rev-vdW-DF2 gives a neutral Mn-on-P antisite in MnNiP2S6 (C2) (30-atom cell) a total spin moment per cell of 11 Bohr magnetons and a largest on-site spin moment of 3.925 Bohr magnetons.

PBE+D3(BJ) gives a germanium-for-indium substitution (site 2 of 3) in trigonal In$_{3}$GaSe$_{3}$S (P3m1) (1 in 12) (remark: doubtful: the moment doesn't fit the electron count, so bands are partly filled on this k-mesh) a total spin moment per cell of 0.590 Bohr magnetons and a largest on-site spin moment of 0.061 Bohr magnetons.

LDA predicts that a neutral Ca vacancy in CaF2 (Fm-3m) (24-atom cell) has a total spin moment per cell of 2 Bohr magnetons and a largest on-site spin moment of 0.183 Bohr magnetons.

GGA-PBE predicts that a neutral magnesium-site vacancy (site 1 of 2) in triclinic MgZn$_{2}$O$_{3}$ (P1) (24-atom cell) has a total spin moment per cell of 2 Bohr magnetons and a largest on-site spin moment of 0.329 Bohr magnetons.

r²SCAN gives N substituting for O (next to 3 Cd and 3 Mg) in Mg2CdO3 (P-3m1) (1 in 12) (remark: doubtful) a total spin moment per cell of 1 Bohr magnetons and a largest on-site spin moment of 0.592 Bohr magnetons.

GGA-PBE gives Ga substituting for Si (site 6 of 7) in GeSi7C8 (P3m1) (4.76% Ga) (remark: doubtful) a total spin moment per cell of 0.364 Bohr magnetons and a largest on-site spin moment of 0.023 Bohr magnetons.

GGA-PBEsol predicts that a niobium-for-tin substitution in orthorhombic Sr$_{3}$Sn$_{2}$O$_{7}$ (Cmcm) (1 in 4) (remark: doubtful) has a total spin moment per cell of 0.372 Bohr magnetons and a largest on-site spin moment of 0.270 Bohr magnetons.

LDA gives a neutral sulfur-on-bismuth antisite defect in rhombohedral sodium bismuth sulfide (R$\bar{3}$m) (28-atom cell) a total spin moment per cell of 0.988 Bohr magnetons and a largest on-site spin moment of 0.375 Bohr magnetons.

GGA-PBE gives a neutral indium-on-calcium antisite defect in hexagonal CaIn$_{2}$As$_{2}$ (P6$_{3}$/mmc) (30-atom cell) (remark: doubtful: the moment doesn't fit the electron count, so bands are partly filled on this k-mesh) a total spin moment per cell of 0.551 Bohr magnetons and a largest on-site spin moment of 0.058 Bohr magnetons.

HSE03 predicts that a neutral lanthanum-site vacancy in orthorhombic CsLaZnTe$_{3}$ (Cmcm) (36-atom cell) (remark: doubtful) has a total spin moment per cell of 3 Bohr magnetons.

r²SCAN predicts that an arsenic-for-oxygen substitution (site 3 of 3) in trigonal Na$_{14}$Mn$_{2}$O$_{9}$ (P$\bar{3}$) (1 in 9) has a total spin moment per cell of 9 Bohr magnetons and a largest on-site spin moment of 3.997 Bohr magnetons.

r²SCAN predicts that a neutral barium-site vacancy in rock salt barium oxide (Fm$\bar{3}$m) (32-atom cell) has a total spin moment per cell of 1.999 Bohr magnetons and a largest on-site spin moment of 0.252 Bohr magnetons.

WC predicts that a neutral Cu-on-Al antisite in chalcopyrite CuAlSe2 (I-42d) (32-atom cell) has a total spin moment per cell of 0.025 Bohr magnetons and a largest on-site spin moment of 0.002 Bohr magnetons.

r2SCAN+rVV10 predicts that an antimony-for-tin substitution in cotunnite-type stannous chloride (1 in 8) has a total spin moment per cell of 1 Bohr magnetons and a largest on-site spin moment of 0.357 Bohr magnetons.

r2SCAN+D4 predicts that a neutral cesium-site vacancy in CsGaS$_{2}$-mC16 (C2/c) (32-atom cell) has a total spin moment per cell of 0.978 Bohr magnetons and a largest on-site spin moment of 0.066 Bohr magnetons.

PBEsol+U gives a manganese-for-silver substitution in 3R-AgRhO$_{2}$ (14.3% Mn) (remark: doubtful: the moment doesn't fit the electron count, so bands are partly filled on this k-mesh) a total spin moment per cell of 4.444 Bohr magnetons and a largest on-site spin moment of 4.455 Bohr magnetons.

GGA-PBE predicts that a nitrogen-for-oxygen substitution in CaCl2-type titanium dioxide (under -1.5% of biaxial strain in the (100) plane, 1 in 32) has a total spin moment per cell of 1 Bohr magnetons and a largest on-site spin moment of 0.545 Bohr magnetons.

LDA predicts that a neutral aluminum-site vacancy (site 1 of 3) in rhombohedral alumina (R$\bar{3}$) (70-atom cell) has a total spin moment per cell of 3 Bohr magnetons and a largest on-site spin moment of 0.333 Bohr magnetons.

GGA-PBEsol predicts that a neutral Si vacancy in Ca3SiO (Imma) (30-atom cell) (remark: doubtful: the moment doesn't fit the electron count, so bands are partly filled on this k-mesh) has a total spin moment per cell of 0.522 Bohr magnetons and a largest on-site spin moment of 0.018 Bohr magnetons.

PBE+D3(BJ) predicts that a neutral S vacancy (site 1 of 3) in Ti2ZrS6 (P-3m1) (36-atom cell) (remark: doubtful: the moment doesn't fit the electron count, so bands are partly filled on this k-mesh) has a total spin moment per cell of 1.088 Bohr magnetons and a largest on-site spin moment of 0.128 Bohr magnetons.

GGA-PBEsol gives Sb substituting for Cr in Li2CrF6 (P42/mnm) (1 in 4) a total spin moment per cell of 7 Bohr magnetons and a largest on-site spin moment of 1.867 Bohr magnetons.

GGA-PBE predicts that a neutral Sc vacancy in ScZnInO4 (R3m) (28-atom cell) has a total spin moment per cell of 3 Bohr magnetons and a largest on-site spin moment of 0.461 Bohr magnetons.

GGA-PBEsol gives a neutral gallium-site vacancy in rhombohedral ScIn$_{2}$GaO$_{6}$ (R3) (40-atom cell) a total spin moment per cell of 2.999 Bohr magnetons and a largest on-site spin moment of 0.281 Bohr magnetons.

WC gives a bismuth-for-selenium substitution (6-fold site) in orthorhombic BaTiSe$_{2}$H$_{2}$ (Pmm2) (1 in 8) (remark: doubtful) a total spin moment per cell of 0.023 Bohr magnetons and a largest on-site spin moment of 0.004 Bohr magnetons.

WC gives a chlorine-for-oxygen substitution (site 3 of 8) in monoclinic Hf$_{2}$TiVO$_{8}$ (Pm) (1 in 16) a total spin moment per cell of 3 Bohr magnetons and a largest on-site spin moment of 1.698 Bohr magnetons.

GGA-PBE predicts that a neutral chlorine-site vacancy (next to 3 K and 3 Na) in trigonal K$_{2}$NaCl$_{3}$ (P$\bar{3}$m1) (under -1.2% of biaxial strain in the (0001) plane ({111} on the underlying cubic axes), 24-atom cell) has a total spin moment per cell of 0.939 Bohr magnetons and a largest on-site spin moment of 0.011 Bohr magnetons.

GGA-PBE predicts that a neutral silicon-site vacancy (site 2 of 2) in monoclinic SnGe$_{2}$Si$_{3}$N$_{8}$ (C2) (28-atom cell) has a total spin moment per cell of 4.001 Bohr magnetons and a largest on-site spin moment of 0.527 Bohr magnetons.

LDA gives a carbon-for-nitrogen substitution (site 2 of 3) in trigonal GaAl$_{5}$N$_{6}$ (P31m) (5.56% C) a total spin moment per cell of 1 Bohr magnetons and a largest on-site spin moment of 0.174 Bohr magnetons.

LDA predicts that gold at a substitutional site in nickel (1 in 27) (remark: doubtful) has a total spin moment per cell of 16.2 Bohr magnetons.

GGA-PBE predicts that an aluminum-for-germanium substitution in a sheet of germanium selenide (25% Al) (remark: doubtful) has a total spin moment per cell of 0.250 Bohr magnetons and a largest on-site spin moment of 0.055 Bohr magnetons.

r²SCAN predicts that a niobium-for-titanium substitution (5-fold site) in monoclinic Pb$_{3}$ZrTi$_{2}$O$_{9}$ (Pm) (1 in 4) has a total spin moment per cell of 1 Bohr magnetons and a largest on-site spin moment of 0.273 Bohr magnetons.

r²SCAN gives a neutral tantalum-on-silicon antisite defect (site 2 of 2) in tetragonal YSi$_{2}$TaO$_{8}$ (I$\bar{4}$m2) (36-atom cell) a total spin moment per cell of 1 Bohr magnetons and a largest on-site spin moment of 0.140 Bohr magnetons.